First-principles data

We ran r2SCAN meta-GGA on Cl trapped at a vacancy of C in Ta2AlC [P63/mmc] (Cl next to 6 Ta and 6 C) and found that its shortest Cl-Ta distance is 2.37 Å, its shortest Cl-C distance is 3.07 Å and its distance of Cl from the nearest ideal C site (a vacated one) is 0.00 Å.